CaY2MgAu4 in R-3m by DFT (r2SCAN) -> Fermi-level density of states 0.51 per eV per atom
MgAg2Zn10 in Fmmm by DFT (r2SCAN) -> Fermi-level density of states 0.25 per eV per atom